Simulation summary

| formula | system | method | remark | ΔE‡ (from the adsorbed state) [eV] | saddle-point energy relative to the separated reactants [eV] | activation energy of the reverse step, largest rise from a minimum to a saddle [eV] | overall reaction barrier, maximum energy rise from any state to a subsequent state [eV] |
|---|---|---|---|---|---|---|---|
| alpha-cristobalite SiO₂ (101) surface, single silanol coverage 4.9 /nm² | reaction O-Zr(MeCp)2(OMe)* + O3 → O-Zr(MeCp)(OMe)(MeCpO3)* (oxidant's insertion; following O-H* + Zr(MeCp)2Me(OMe) → O-Zr(MeCp)2(OMe)* + CH4; the grafted Zr is bonded to one O of the surface), 1.63 nm² simulation cell | rev-vdW-DF2//r²SCAN+rVV10 | not checked against measurements; one determinant describes ozone poorly | 0.10 | -0.55 | 0.33 | 0.10 |